Computed values

Task: estimate the RPBE//r2SCAN+rVV10 result for a neutral Si atom on C's site in H-terminated diamond(111) (0.88 nm² supercell) (remark: r2SCAN+rVV10 missed its lab check).
Answer: energy change on moving the substituent from the eighth atomic layer to the outermost layer (negative if favourable) -1.57 eV, segregation energy to the second atomic layer, referenced to the eighth layer (negative if favorable) -1.23 eV, energy of the substituent in layer 3 relative to layer 8 (negative if favourable) -0.47 eV and E_seg(8→4) (negative = favourable) -0.09 eV